First-principles data

At the r2SCAN+rVV10 level, cubic cesium sodium lutetium iodide Cs2NaLuI6 (space group No. 225) shows a mean Bader charge on cesium atoms of 0.86 e, a mean Bader charge on sodium atoms of 0.86 e, a mean Bader charge on lutetium atoms of 1.93 e and a mean Bader charge on iodine atoms of -0.75 e.
According to r²SCAN, hexagonal ScRh6GeP3 (space group No. 174) has an absorption cross section per unit volume of a small sphere in water from 400 to 700 nm of 12 μm²/μm³ and an absorption cross section per unit volume of a small sphere in water from 700 to 1350 nm of 4.4 μm²/μm³.
According to r²SCAN, orthorhombic Mg-Ag-Ga compound Mg3Ag2Ga2 (space group No. 71) has a mean atomic volume of 18.4 Å3/atom.
At the r2SCAN+U level, perovskite calcium ferrate(IV) (space group No. 62) shows an unscreened free-carrier plasma energy ħω_p of 2.88 eV, a lowest principal unscreened plasma frequency of 2.82 eV, a lowest plasmon frequency of 4.54 eV, a width of the transparent window on the high-energy side of the plasmon of 0.00 eV, a solar absorptance αs (opaque) of 67 % and a visible light transmission (VLT) through a 10 nm film of 57 %.
At the r²SCAN level, ErPdAl (space group Pnma) shows a mean Er Bader volume of 16.2 Å³, a mean Pd Bader volume of 29.3 Å³ and a mean Al Bader volume of 12.2 Å³.
At the r²SCAN level, monoclinic BiAl(BO3)2 (space group No. 5) shows a B0 of 30 GPa.
According to r2SCAN+rVV10, C11H16O8 (space group P21) has a NN H–O separation of 0.97 Å, a NN C–H separation of 1.08 Å and a NN C–O separation of 1.22 Å.
At the r²SCAN level, monoclinic ordered MoAs1.5P0.5 (space group No. 8) shows an electric field gradient (EFG) Vzz at phosphorus nuclei of -6.69 ×10²¹ V/m² and a ηQ(P) of 0.94.
At the r²SCAN level, hexagonal Sr-Ag-Au compound SrAg2Au3 (space group No. 191) shows an unscreened free-carrier plasma energy ħω_p of 6.03 eV, a lowest principal unscreened plasma frequency of 5.37 eV, a lowest plasmon frequency of 2.72 eV, a width of the transparent window on the high-energy side of the plasmon of 0.00 eV, a plasmonic quality factor −ε1/ε2 at 633 nm of 1.7 and a solar absorptance αs (opaque) of 27 %.
At the r²SCAN level, tetragonal Mg-Ga-Sn compound Mg4GaSn (space group No. 123) shows a shear modulus G of 27.8 GPa, a modulus of elasticity in tension of 69.3 GPa, a Poisson's ratio σ of 0.24, a density of 3.28 g/cm3, a bulk modulus −V(∂P/∂V) of 45.3 GPa and a universal anisotropy factor AU of 0.09.
At the r2SCAN+SOC level, tetragonal Mg-V-Ni compound MgVNi14 (space group No. 123) shows a local orbital moment on V for spin quantisation along the c axis of -0.014 μB and an orbital moment μL of V for spins parallel to the a axis of -0.008 μB.
According to r²SCAN, triclinic BaSr2Ge3O9 (space group No. 2) has a conduction-band effective mass of 0.44 m₀.